First-principles data

Crystal & Space group & System & Theory & Remark & Trap level E$_{t}$ − E$_{v}$ (+1/0) [eV] & Donor ionization energy (+1/0) [eV] \\
\hline
CuAu-I ordered InGaAs2 & P-4m2 & Re on Ga's site, net spin 1 μB at charge +1 and 0 μB at charge 0 & HISS & this method missed its lab check & 0.50 & 0.45 \\